DFT results

When the dissociation of adsorbed SiFI into adsorbed SiI and F on the Co/Si-terminated CoSi(100) surface is calculated with rev-vdW-DF2, the r(F···Si) of the scissile bond in the transition structure is 2.04 Å, the rigid-slab imaginary frequency at the first-order saddle point, given as a positive number is 154 1/cm, the q_Bader(ads) at the TS is -0.39 e and the zero-point energy contribution to the forward activation barrier is -0.03 eV. When a Zn atom (bonded to 4 O; 2.54 Å from the defect) at interstitial H (charge +1; as a hydroxyl; nearest metals Ga at 2.5 Å, Zn at 2.5 Å, Zn at 2.5 Å, Zn at 2.6 Å and Ga at 3.0 Å) in amorphous InGaZnO4 is calculated with HSE06 on r2SCAN geometries (remark: such values missed their lab check; a learned potential made the glass), the nuclear quadrupole coupling constant C_Q of ⁶⁷Zn is 26.6 MHz. When the reaction CO2* → CO* + O* on Ru(0001) precovered with 9.8 CO per nm² (1.02 nm² cell) is calculated with r2SCAN+rVV10//rev-vdW-DF2 (remark: not checked against measurements), the ΔrE for separately adsorbed species is -0.60 eV. When an O atom (bonded to 1 Ga and 3 Zn; 3.00 Å from the defect) at interstitial H (charge -1; as H on metal; nearest metals Zn at 1.7 Å, In at 2.0 Å, In at 2.6 Å, Zn at 3.0 Å and Ga at 3.1 Å) in amorphous In-Ga-Zn oxide (In:Ga:Zn = 5:1:6) is calculated with HSE06 on r2SCAN geometries (remark: such values missed their lab check; a learned potential made the glass; usually not the lowest form at this charge), the nuclear quadrupole coupling constant C_Q of ¹⁷O is -3.10 MHz. When interstitial O near the interface of amorphous HfO2 on amorphous In3GaZn2O8 (1.0 Å into the amorphous HfO2 from interface 1, bonded to 1 In + 2 O at charge +2, bonded to 1 Hf + 1 In + 1 Zn at charge -2) is calculated with TASK (remark: one site in one model; a metastable level in HSE06; the glass itself may hold the carrier; the same calculation in HSE06 missed its lab check), the thermodynamic transition level ε(0/-1) relative to the valence band maximum of amorphous In3GaZn2O8 is 0.66 eV and the thermodynamic transition level ε(-1/-2) relative to the valence band maximum of amorphous In3GaZn2O8 is 0.32 eV. We ran r2SCAN+rVV10 on SiH2Cl2 adsorbed on bare C54-TiSi2(001) (coverage 0.64 per nm², intact) (remark: the thin slab distorts; the surface is metastable, as it has a lower form; at best metastable, as a reacted form is lower in r2SCAN+rVV10) and found that its surface deformation energy is 0.45 eV, its E(adsorbate in adsorbed geometry) − E(relaxed free adsorbate) is 2.03 eV, its E_int between the deformed adsorbate and surface is -3.78 eV, its nonlocal vdW term of the adsorption energy is -0.34 eV, its change in zero-point energy upon adsorption is -0.06 eV and its maximum harmonic frequency of the adsorbate is 1416 1/cm. We ran r2SCAN+rVV10 on the added Zr atom (originally bonded to 6 F) carrying 2 Cl (the surface has 2 F fewer) on (100) surface of β-ZrF4 with one ZrF4 unit added (1.54 nm^2 surface supercell) and found that its QTAIM charge of the Zr atom is 2.67 e, its summed ligand Bader charge is -1.15 e, its Zr atom outward displacement is 0.01 Å, its smallest bond length linking the zirconium atom to the surface is 2.08 Å and its number of surface bonds retained by the Zr atom is 4. We ran HSE06-D3(BJ)//r2SCAN+rVV10 with a CCSD(T) cluster correction on the etch step (*N)2(*NH)TiF + H2O(g) → (*N)2TiF(OH)···*NH2 (H2O adding across the Ti-N back bond (to *NH); Ti in place of the reacting Si atom) on β-Si3N4(0001) with 6.0 NH2 and 6.0 NH per nm² (1.50 nm² cell) (remark: r2SCAN+rVV10 missed its lab check on barriers) and found that its forward barrier from the adsorbed state is 0.83 eV, its ΔE‡ measured from the separated reactants is 0.31 eV and its ΔE‡_rev is 0.70 eV. We ran r2SCAN+rVV10 on one HCl molecule in amorphous silicon oxycarbide with 9% C and no H (modelled as Si42C10O64) (at one cell's bottleneck, in a ring of 9 Si and 9 O atoms, centred 2.43 Å from the nearest atom of the undisturbed glass, closest contact H to O 2.16 Å, at the transition state) (remark: the glass is a bond-switching model; for the intact gas, which may also react with the glass; the top is approximate, as no saddle converged) and found that its net molecular charge (Bader) is 0.00 e, its bond length of the molecule is 1.278 Å, its maximum atomic displacement of the glass is 0.35 Å and its energy cost of deforming the glass is 0.31 eV. We ran r2SCAN-D4/SMD//B3LYP-D4 on the reaction Si(CH3)3(OSiF3) + HF → Si(OH)(CH3)3 + SiF4 in aqueous solution (solutes in molecular (undissociated) form, 1 M in pure water, implicit solvation only) (remark: checked against only a few measurements; the continuum hydrates HF too weakly) and found that its Gibbs free energy of reaction at 25 °C is -3.7 kJ mol⁻¹. We ran optB88-vdW//r2SCAN+rVV10 on trimethylaluminium adsorbed on a full inhibitor layer of bis(dimethylamino)dimethylsilane (bound by SiMe2(NMe2)2 + H* → SiC4H12N* + C2H7N; 2.1 per nm²), less one molecule per cell, on non-crystalline SiO2 with 4.1 surface OH groups per square nanometer (simulation cell cross-section 1.45 nm²) (remark: not checked against measurements; one patch of a glass that a learned potential made; the reference layer relaxed to a lower form; the slab has a lower form) and found that its molecular E_ads, negative for exothermic adsorption is -1.17 eV. When the Al-enriched APB on (1 1 1) with fault vector 1/2[1 -1 1] in CsCl-type RuAl is calculated with DFT-PBEsol (remark: not checked against measurements), the APB energy, Al-rich limit (μ_Al of elemental Al) is -0.082 J m-2. When a Ga atom (bonded to 4 O; 3.72 Å from the defect) at an O vacancy holding one H (charge +1; as H on metal; the missing O was bonded to 3 Ga; nearest metals Ga at 1.7 Å, Ga at 1.9 Å, Ga at 2.1 Å, Ga at 3.3 Å and Ga at 3.4 Å) in amorphous Ga2O3 is calculated with DFT-r2SCAN (remark: not checked against measurements; a learned potential made the glass; without the cell's charged background, about 0.2 eV higher per unit of positive charge; with the core hole its sign may differ), the Ga 1s binding energy shift in the initial-state approximation, relative to the Ga mean in the pristine film is 0.10 eV and the Ga 1s BE shift (initial state only, same atom, defective minus pristine) is -0.37 eV. We ran DFT-r2SCAN on L12 LaTl3 (Pm-3m, #221) (relaxed using the r2SCAN functional) and found that its product of bulk resistivity and electron mean free path, ρ₀λ, for constant mean free path is 13.2 ×10⁻¹⁶ Ω m². We ran DFT-HSE06 on Hf_B in h-BN (P6_3/mmc, #194) (remark: this method missed its lab check on levels) and found that its zero-phonon line for hole capture in charge state 0 is 3.88 eV, its lattice reorganization energy λ (h⁺ capture, initial q = 0) is 0.89 eV, its mean phonon energy ħω for hole capture at q = 0 is 107 meV, its S (Huang–Rhys, lower bound) for h⁺ capture at q = 0 is 8.4, its classical barrier ΔEb for non-radiative hole capture in the 0 charge state is 2.50 eV and its luminescence band maximum for radiative capture of a hole by the defect with charge 0 is 2.99 eV. We ran r2SCAN+rVV10 on oxygen-deficient antipolar Pbca ZrO2 with cation fractions of 3.12% Al and 3.12% Y compensated by vacancies at 1.56% of the oxygen positions (fully relaxed, single Zr30AlYO63 SQS) and found that its ECN of O is 3.4 and its average first-shell bond length of O is 2.136 Å. When antipolar orthorhombic (Pbca) Hf0.5Zr0.5O2 where Al occupies 6.25% of the cation sites and the O sublattice has 1.56% compensating and 3.12% uncompensated vacancies (fully relaxed, single Hf15Zr15Al2O61 SQS) is calculated with DFT (LDA) (remark: not checked against measurements), the ΔE vs. Pca2_1 is 1.8 meV per formula unit. We ran RPBE//rev-vdW-DF2 on the reaction (CH3)3CNH* → (CH3)3CN* + H* on Si-terminated Mo3Si(110) (remark: not checked against measurements) and found that its ΔrE for separately adsorbed species is 0.43 eV. When SiH2I2 adsorbed on fluorinated monoclinic ZrO2(-111), with 18.0 F per nm² (coverage 0.75 per nm², intact) is calculated with r2SCAN+rVV10 (remark: the surface is metastable, as it has a lower form), the Bader net charge on the adsorbed molecule or its fragments is 0.08 e and the adsorption-induced vacuum level shift is -0.29 eV. When the gas-phase dissociation NbO(NH2)2⁺ → NbO(NH2)⁺ + NH2 is calculated with ωB97M-V//ωB97X-D3(BJ) (remark: not checked against measurements), the energy of dissociation at 0 K is 4.32 eV. We ran PBE0-D3(BJ)/SMD//B3LYP-D4 on the aqueous cleavage of the Mo-O bond of MoO2(OH)-OMoO2OH (a cluster model of MoO3) by acetic acid (3 further explicit waters, etchant at 1 mol/L, a path on which the metal first binds the new group) (remark: this method missed its lab check; includes the metal's uptake of water; the metal may hold too few waters; forms with a further bridge, which can be much lower, were left out) and found that its Gibbs free energy of the reactant complex relative to the separated reactants at 25 °C is -4.1 kJ mol⁻¹, its free energy of intermediate 1 (bond not yet cleaved, new ligand other than water bound to the metal) at 25 °C with respect to the separated reactants is -0.8 kJ mol⁻¹, its ΔG(separated reactants → transition state 2) for forming the Mo–O bond at 25 °C is 26.6 kJ mol⁻¹, its ΔG of the second intermediate vs. separated reactants (bond intact, new ligand other than H2O on the metal, 25 °C) is 6.6 kJ mol⁻¹, its free energy of the third activated complex (H transfer) relative to the sum of the individual reactant free energies at 25 °C is 18.4 kJ mol⁻¹ and its Gibbs energy ΔG at 25 °C of the third intermediate referenced to the separated reactants (uncleaved bond, new ligand other than water at the metal centre) is 22.1 kJ mol⁻¹. We ran DFT-PBEsol on Sb_In in ZB InAs (q = +2) (remark: the host's gap nearly or wholly closes in this functional) and found that its harmonic antimony–arsenic stretch constant for the 4 closest arsenic atoms is 4.9 eV/Å². When the aqueous cleavage of the Si-N bond of SiH(OH)2-NHSiH3 (a cluster model of silicon nitride) by water (helped by H3PO4) (3 further explicit waters, etchant at 1 mol/L, associative path) is calculated with PBE0-D3(BJ)/SMD//B3LYP-D4 (remark: this method missed its lab check), the Gibbs free energy of the reactant complex relative to the separated reactants at 25 °C is 6.5 kJ mol⁻¹, the G(TS1) − G(separated reactants) for Si–O formation at 25 °C is 42.9 kJ mol⁻¹, the Gibbs free energy of the first intermediate (adduct) relative to the separated reactants at 25 °C is 23.2 kJ mol⁻¹, the ΔG of the second intermediate vs. separated reactants (adduct, 25 °C) is 11.3 kJ mol⁻¹, the Gibbs free energy of TS3 (Si-N bond cleavage) relative to the separated reactants at 25 °C is 14.8 kJ mol⁻¹ and the Gibbs free energy change from the separated reactants to the product complex at 25 °C is -34.9 kJ mol⁻¹. When GaAs (F-43m) with a substitutional carbon concentration of 1.4×10²¹ cm⁻³ (6.25% of the arsenic sublattice) (neutral dopants in a periodic supercell, undoped r2SCAN lattice parameters, without SOC) is calculated with HSE06 on r2SCAN geometries (remark: this method missed its lab check), the blue shift of the absorption edge is 0.361 eV, the hole optical effective mass is 0.442 mₑ and the unscreened plasma frequency is 2.07 eV. We ran HSE06 on r2SCAN+rVV10 geometries on the (11-20)-plane 180° domain wall of wz-Al0.833Ga0.167N (armchair domain wall, single random-alloy snapshot (240 sites)) (remark: not checked against measurements) and found that its areal energy density of the domain wall is 303 mJ/m² and its mean Eb for domain wall motion by one step, wall kept flat is 318 mJ/m². When an O atom (of a hydroxyl; neighbours Zn at 2.01 Å (which has 4 O), Zn at 2.23 Å (4 O), Zn at 2.32 Å (4 O), In at 2.47 Å (6 O); H at 0.989 Å; 0.99 Å from the defect) at an O vacancy holding two H (charge +2; as one H on metal and a hydroxyl; the missing O was bonded to 2 In and 2 Zn; nearest metals Zn at 1.8 Å, Zn at 2.3 Å, In at 2.5 Å, In at 2.6 Å and Zn at 2.8 Å) in indium zinc oxide (amorphous, 1 In per 3 Zn) is calculated with LAK ΔSCF on r2SCAN geometries (remark: a learned potential made the glass; without the cell's charged background, about 0.2 eV higher per unit of positive charge), the oxygen 1s core-level binding energy minus its mean value in the film without defects is 1.63 eV. We ran transition-state theory on CCSD(T)//PBE0-D3(BJ) on the gas-phase reaction SiH3(NEt2) + NH3 → SiH3(NH2) + HNEt2 (remark: not checked against measurements; the barrier from the reactants' complex may be much higher) and found that its log10(k_obs/s⁻¹) under pseudo-first-order conditions, 100 Pa co-reactant, 200 °C is -11.1, its log10(k_obs/s⁻¹) under pseudo-first-order conditions, 100 Pa co-reactant, 300 °C is -8.9 and its log10(k_obs/s⁻¹) under pseudo-first-order conditions, 100 Pa co-reactant, 400 °C is -7.3. We ran RPBE on rescaled r2SCAN geometries on Ar trapped at a vacancy of Al in NiAl (Pm-3m) (Ar next to 8 Ni and 6 Al, including the vacancy's formation, Ar taken from Ar gas, removed Al referred to the pure element) (remark: not checked against measurements) and found that its solution energy without ZPE correction is 8.16 eV and its solution energy with zero-point vibrational energy (ZPVE) evaluated at the r2SCAN level is 8.19 eV. We ran DFT-HSE06 on Si on Al's site in YAG (Y3Al5O12) (Ia-3d) (on the 24d site with 4 O neighbours at a mean 1.77 Å, with the pure elements as reservoirs) (remark: not checked against measurements) and found that its midgap formation energy is -0.11 eV, its stable charge state q at midgap EF is 1 e, its defect formation energy of the +1 charge state for EF at the valence band edge is -3.26 eV and its defect formation energy of the 0 charge state for EF at the valence band edge is 2.76 eV. When a bcc W bicrystal with interstitial C at its Σ3 (111)[1-10] symmetric tilt boundary (1 C per 0.17 nm² of GB, tension ⊥ GB, 0 K, fixed lateral cell, 30-site bicrystal, min. lateral size 4.5 Å, GB–GB distance 14 Å) is calculated with DFT-r2SCAN (remark: not checked against measurements), the last normal stress before it first gives way is 35.2 GPa. We ran r2SCAN with HSE06 band edges on W_i in FeSi-type RuSi (P2_13, #198) (under the most favourable growth conditions for the dopant, Δμ_W = 0 eV relative to the elemental phase) (remark: an unsure finite-size correction; a lower state may be missing; not checked against measurements) and found that its defect formation energy of the +4 charge state for EF at the valence band edge is 6.39 eV, its defect formation energy of the +3 charge state for EF at the valence band edge is 6.58 eV, its defect formation energy of the +2 charge state for EF at the valence band edge is 6.45 eV and its midgap formation energy is 7.19 eV. We ran r2SCAN+rVV10//rev-vdW-DF2 on *Al(C2H5)2I → *Al(C2H5)I + *C2H5 on the Al-terminated (110) facet of Al3Ta (remark: the same calculation in rev-vdW-DF2 missed its lab check; no saddle was found on the path; the top lies below the separated reactants or products) and found that its maximum energy along the proposed reaction path, relative to the adsorbed reactant is 0.04 eV and its maximum energy along the proposed reaction path, relative to the gas-phase reactant is -1.90 eV.